Simulation summary

formula & space group & case & method & remark & surface energy per unit area [J m-2] & experiment \\
\hline
HfZrNi2Sn2 & R3m & (11-20) surface, 6.4 Å film & PET-OMat-S (machine-learned potential) & - & 1.76 & - \\
hexagonal cadmium(II) selenide(10-10) surface & - & 11.4 Å thin film & DFT (PBEsol) & doubtful: it includes the strain energy of another functional's geometry & 0.30 & - \\
β-elemental tin(001) surface & I4_1/amd & 8.7 Å thin film & DFT-LDA & doubtful: it includes the strain energy of another functional's geometry & 0.70 & Sn (I41/amd): mean surface energy 0.68 J/m² (solid at melting point) \\
rhombohedral elemental bismuth(11-20) surface & - & 13.7 Å thin film & PET-MAD-S 1.6 (machine-learned potential) & - & 0.40 & Bi (phase not stated): mean surface energy 0.501 J/m² (509 to 518 K) \\